First-principles data

ordered AgMg$_{0.5}$Cd$_{0.5}$I$_{3}$ (space group R3, #146), (01-15) facet / r2SCAN meta-GGA / γ$_{surf}$ 0.09 J/m²
Cu$_{6}$Ni$_{30}$Ta$_{6}$KTe$_{6}$ (space group Cmmm, #65) / r2SCAN+rVV10 / E$_{form}$ -0.25 eV/atom
HfSr$_{2}$O$_{4}$ (space group Pbam, #55) / r2SCAN meta-GGA / volume 14.8 Å³ per atom
MgRuRhIrGeSi (space group Pnma) / r2SCAN meta-GGA / net magnetic moment μ 0.00 μ_B/atom
Ac$_{2}$NTe (space group P4/nmm, #129), (102) facet / r2SCAN meta-GGA / work function 2.62 eV
NbTl$_{3}$S$_{4}$ (space group Pnma, #62), (012) facet / r2SCAN+rVV10 / γ$_{surf}$ 0.31 J/m²
Ta$_{3}$TiS$_{6}$ (space group Cmcm, #63), (001) facet / r2SCAN+rVV10 / work function 3.06 eV
Au$_{2}$BaO$_{2}$ (space group I4$_{1}$/amd, #141), (100) facet / r2SCAN+rVV10 / γ$_{surf}$ 0.82 J/m²
V$_{2}$PtO$_{6}$ (space group C2/c, #15) / r2SCAN meta-GGA / shear modulus μ 26 GPa / Young's modulus 69 GPa
weberite-type TaLa$_{3}$O$_{7}$ / r2SCAN meta-GGA / shear modulus μ 72 GPa / Young's modulus 183 GPa
AlGaHfSi (space group I-4m2, #119) / r2SCAN meta-GGA / E$_{form}$ -0.39 eV/atom
Na3Li3Sb2 (space group P3m1), interstitial H / r2SCAN+rVV10, against HSE06's band edges / donor level below the CBM 1.08 eV / acceptor energy level E$_{A}$ measured from the top of the valence band 0.36 eV / ionization energy of the deepest defect level, measured from the nearer band edge 0.36 eV / ΔE$_{form}$(H_i, q = +1) at the VBM 0.96 eV
ZrP$_{2}$ (space group Pnma, #62), (111) facet / r2SCAN meta-GGA / γ$_{surf}$ 1.20 J/m²
Ta$_{2}$CSe (space group R-3m, #166) / r2SCAN meta-GGA / area fraction of the dominant facet family in the Wulff shape 95 % / degree of flatness of the equilibrium particle shape 33.49 / crystal elongation from the Wulff construction 1 / sphericity Ψ of the equilibrium particle shape 0.22
CsRh4Pd4Zn2As4 (space group P4/mmm) / r2SCAN+rVV10 / net magnetic moment μ 0.00 μ_B/atom
PtRu$_{3}$ (space group P-6m2, #187), (0001) facet, slab: large / RPBE / RPBE ΔE$_{ads}$(*H) -0.52 eV
Bi$_{2}$Al$_{2}$ZnZr$_{11}$Ba$_{2}$ (space group I4/mmm, #139) / r2SCAN meta-GGA / ρ$_{calc}$ 6.66 g/cm3 / formation energy with respect to competing phases 73 meV per atom / cohesive energy per atom 4.81 eV/atom / Fermi-level density of states 0.80 per eV per atom
TaIr2 (space group Cmmm) / r2SCAN meta-GGA / bulk elastic modulus 324 GPa
BiWTi (space group P4/nmm, #129) / r2SCAN meta-GGA (remark: the magnetic order is undecided) / maximum local moment m$_{max}$ 0.26 μ_B / magnetisation μ$_{0M}$ 0.06 T / absolute value of the spin polarization at E$_{F}$ 13 % / energy of the lowest non-ferromagnetic order relative to the ferromagnetic state 0.0 meV per magnetic atom
Y$_{6}$N$_{5}$ (space group C2/m, #12) / r2SCAN meta-GGA / shear modulus μ 102 GPa / Young's modulus 247 GPa
ZnCu$_{2}$GeO$_{4}$ (space group Pc, #7) / HSE06 hybrid DFT / calculated smallest direct band-gap energy E$_{g}$,dir 1.16 eV / calculated band gap with SOC 1.05 eV / ρ$_{calc}$ 5.65 g/cm3 / formation energy with respect to competing phases 109 meV per atom
SbAsOSeS (space group P21/c), O vacancy / the study of a defect in HSE06 (with r2SCAN+rVV10's lattice and size correction) / donor level below the CBM (HSE06) 2.11 eV / defect acceptor ionization energy E$_{A}$ − E$_{V}$ calculated with HSE06 2.17 eV / HSE06-calculated depth of the deepest anion vacancy defect level, measured from the nearer of the VBM and CBM 0.67 eV
Sc$_{2}$CaO$_{4}$ (space group Pnma, #62), O vacancy defect (Vac$_{O}$) / r2SCAN, against HSE06's band edges / oxygen-vacancy donor ionization energy (E$_{C}$ − E$_{D}$) 1.06 eV / ionization energy of the deepest defect level, measured from the nearer band edge 2.07 eV
GaPtSrBaO$_{2}$ (space group P4/nmm, #129) / r2SCAN meta-GGA / shear modulus μ 39 GPa / Young's modulus 102 GPa
TcAl$_{7}$MgAg$_{7}$F$_{32}$ (space group P1, #1) / r2SCAN meta-GGA (remark: the magnetic order is undecided) / maximum local moment m$_{max}$ 3.40 μ_B / magnetisation μ$_{0M}$ 0.10 T / energy of the lowest non-ferromagnetic order relative to the ferromagnetic state 0.0 meV per magnetic atom
Ba$_{4}$Se$_{3}$ (space group R-3m, #166) / r2SCAN+rVV10 / E$_{form}$ -2.02 eV/atom
TiAu$_{2}$Te$_{6}$ (space group P-3m1, #164) / r2SCAN+D4, with faces that a learned potential relaxed and DFT didn't / formation energy of a 5 nm nanoparticle from MLIP-relaxed slabs (no DFT relaxation) -0.160 eV/atom
Cu$_{23}$Y$_{6}$ (space group Fm-3m, #225) / r2SCAN meta-GGA / ρ$_{calc}$ 7.55 g/cm3 / formation energy with respect to competing phases 24 meV per atom / cohesive energy per atom 4.12 eV/atom / Fermi-level density of states 0.56 per eV per atom
Co18Pt6Cu3Si (space group P-3m1) / r2SCAN meta-GGA / shear modulus μ 89 GPa / Young's modulus 235 GPa
HgZnSe2 (space group I-42d) / DD-r2SCANH with spin-orbit coupling / calculated bandgap energy 0.97 eV
CoNiTe$_{4}$ (space group P2/m, #10) / r2SCAN meta-GGA / calculated bandgap energy 0.00 eV
Lu$_{2}$AgO$_{4}$H (space group P2$_{1}$/m, #11) / r2SCAN meta-GGA / volume 13.8 Å³ per atom